Simulation summary

[DD-RSH-CAM with spin-orbit coupling] Ag1 As1 Sr3 Te2 (No. 194): calculated lowest direct band-to-band transition energy minus band gap in DD-RSH-CAM = 0.00 eV
[DD-RSH-CAM with spin-orbit coupling] Cs1 F12 H12 N3 Sn4 (No. 1): calculated lowest direct band-to-band transition energy minus band gap in DD-RSH-CAM = 0.03 eV
[DD-RSH-CAM with spin-orbit coupling] chalcopyrite CdSiSb2: calculated lowest direct band-to-band transition energy minus band gap in DD-RSH-CAM = 0.00 eV
[DD-RSH-CAM] beta-V2O5 (P21/m): calculated lowest direct band-to-band transition energy minus band gap in DD-RSH-CAM = 0.32 eV
[DD-RSH-CAM with spin-orbit coupling] LiCuAl2S4 (I-4): calculated lowest direct band-to-band transition energy minus band gap in DD-RSH-CAM = 0.00 eV
[DD-RSH-CAM with spin-orbit coupling] WTeF4 (I4mm): calculated lowest direct band-to-band transition energy minus band gap in DD-RSH-CAM = 0.13 eV
[DD-RSH-CAM with spin-orbit coupling] Y2BiScO6 (R-3): calculated lowest direct band-to-band transition energy minus band gap in DD-RSH-CAM = 0.00 eV
[DD-RSH-CAM with spin-orbit coupling] Ge1 Pt1 Se1 (No. 198): calculated lowest direct band-to-band transition energy minus band gap in DD-RSH-CAM = 0.48 eV
[DD-RSH-CAM with spin-orbit coupling] Al1 In1 O6 W1 (No. 150): calculated lowest direct band-to-band transition energy minus band gap in DD-RSH-CAM = 0.00 eV
[DD-RSH-CAM with spin-orbit coupling] cesium tetrabromothallate(III) (No. 14): calculated lowest direct band-to-band transition energy minus band gap in DD-RSH-CAM = 0.00 eV
[DD-RSH-CAM with spin-orbit coupling] Ca3CdZnAs2S2 (P21/m): calculated lowest direct band-to-band transition energy minus band gap in DD-RSH-CAM = 0.04 eV
[DD-RSH-CAM with spin-orbit coupling] α-bismuth oxide: calculated lowest direct band-to-band transition energy minus band gap in DD-RSH-CAM = 0.18 eV
[DD-RSH-CAM with spin-orbit coupling] Cs3 Cu1 Li2 S2 Se1 (No. 59): calculated lowest direct band-to-band transition energy minus band gap in DD-RSH-CAM = 0.01 eV
[DD-RSH-CAM with spin-orbit coupling] Ba2CdAs2 (Pmmn): calculated lowest direct band-to-band transition energy minus band gap in DD-RSH-CAM = 0.00 eV
[DD-RSH-CAM] LiAlS2 (I-42d): calculated lowest direct band-to-band transition energy minus band gap in DD-RSH-CAM = 0.00 eV
[DD-RSH-CAM with spin-orbit coupling] C1 Ca1 O4 Pa2 (No. 166): calculated lowest direct band-to-band transition energy minus band gap in DD-RSH-CAM = 0.00 eV
[DD-RSH-CAM with spin-orbit coupling] Sr2BiScO6 (P21/c): calculated lowest direct band-to-band transition energy minus band gap in DD-RSH-CAM = 0.17 eV
[DD-RSH-CAM with spin-orbit coupling] Cl4 S1 Sc4 Se3 (No. 35): calculated lowest direct band-to-band transition energy minus band gap in DD-RSH-CAM = 0.13 eV
[DD-RSH-CAM with spin-orbit coupling] Sr3Ta4O12F2 (R-3m): calculated lowest direct band-to-band transition energy minus band gap in DD-RSH-CAM = 0.25 eV
[DD-RSH-CAM with spin-orbit coupling] Cs2 F3 O3 Sr1 Ta1 (No. 160): calculated lowest direct band-to-band transition energy minus band gap in DD-RSH-CAM = 0.00 eV
[DD-RSH-CAM with spin-orbit coupling] tetragonal bismuth oxychloride (No. 129): calculated lowest direct band-to-band transition energy minus band gap in DD-RSH-CAM = 0.56 eV
[DD-RSH-CAM with spin-orbit coupling] Al4 Ga2 O9 (No. 158): calculated lowest direct band-to-band transition energy minus band gap in DD-RSH-CAM = 0.05 eV
[DD-RSH-CAM with spin-orbit coupling] Al1 Ga1 S2 Se2 Yb1 (No. 75): calculated lowest direct band-to-band transition energy minus band gap in DD-RSH-CAM = 0.08 eV
[DD-RSH-CAM with spin-orbit coupling] Mg1 Sr4 Te5 (No. 166): calculated lowest direct band-to-band transition energy minus band gap in DD-RSH-CAM = 0.69 eV
[DD-RSH-CAM with spin-orbit coupling] Ba1 Hf4 Lu2 S12 (No. 12): calculated lowest direct band-to-band transition energy minus band gap in DD-RSH-CAM = 0.53 eV
[DD-RSH-CAM with spin-orbit coupling] Al1 Cs1 Te2 (No. 122): calculated lowest direct band-to-band transition energy minus band gap in DD-RSH-CAM = 0.01 eV